DFT results

In2Al6As3Sb5 (space group R3m, no. 160), tellurium-on-antimony substitution (site 5 of 5), 1/15 substitution
functional: optB88-vdW
remark: doubtful: it includes the strain energy of another functional's geometry
substitution energy E_sub: 0.34 eV

SrGe2P2 (space group R-3m), S substituting for P, 1 in 14
functional: rVV10
substitution energy E_sub: -0.58 eV

Cd3S2Te (space group Fdd2, no. 43), selenium-on-sulfur substitution (site 3 of 3), 1/8 substitution
functional: PET-MAD-S 1.6 (machine-learned potential)
substitution energy E_sub: 0.10 eV

calcium nickel silicide (CaNi3Si2) (space group P6/mmm, no. 191), germanium-on-silicon substitution, 1/12 substitution
functional: PBEsol
substitution energy E_sub: 0.50 eV

CaAuAl2 (space group Cmcm), Zn substituting for Al, 1 in 16
functional: r²SCAN
substitution energy E_sub: 0.28 eV

TiCoSi (space group P31m), Y substituting for Ti, 1 in 9
functional: PBEsol
substitution energy E_sub: 1.29 eV

cadmium mercury sulfide (CdHgS2) (space group R3m, no. 160), zinc-on-mercury substitution, 1/7 substitution
functional: MACE-MPA-0 (machine-learned potential)
substitution energy E_sub: -1.28 eV

V-Rh-Ga compound VRh6Ga (space group P4/mmm, no. 123), iridium-on-rhodium substitution (next to 8 Rh and 4 V), 1/24 substitution
functional: MACE-MPA-0 (machine-learned potential)
substitution energy E_sub: -0.04 eV

chalcopyrite CuInSe2, rhodium-on-indium substitution, 1/8 substitution
functional: PBEsol
substitution energy E_sub: 1.71 eV

rubidium potassium phosphide (RbK2P) (space group Fm-3m, no. 225), arsenic-on-phosphorus substitution, 1/8 substitution
functional: PET-OMat-S (machine-learned potential)
substitution energy E_sub: -0.44 eV

tungsten molybdenum sulfide (W4MoS10) (space group R3m, no. 160), iodine-on-sulfur substitution (site 5 of 10), 1/30 substitution
functional: rVV10
substitution energy E_sub: 1.89 eV

Cd2Sn2As3Sb (space group C2, no. 5), selenium-on-arsenic substitution (site 1 of 2), 1/12 substitution
functional: r2SCAN+SOC
remark: doubtful: it includes the strain energy of another functional's geometry
substitution energy E_sub: -0.10 eV

titanium cobalt germanide (Ti4Co7Ge6) (space group Im-3m, no. 229), tantalum-on-titanium substitution, 1/8 substitution
functional: HSE06
substitution energy E_sub: 1.15 eV

W3MoSe3Te5 (space group P3m1, no. 156), vanadium-on-tungsten substitution (next to 6 Se), 1/9 substitution
functional: HSE06
remark: doubtful: it includes the strain energy of another functional's geometry
substitution energy E_sub: -0.48 eV

Ba-Ca compound Ba7Ca (space group Fm-3m, no. 225), lithium-on-calcium substitution, 1/4 substitution
functional: r²SCAN
substitution energy E_sub: 0.27 eV

hexagonal WSi2, iridium-on-tungsten substitution, 1/9 substitution
functional: BLYP
remark: doubtful: it includes the strain energy of another functional's geometry
substitution energy E_sub: 1.01 eV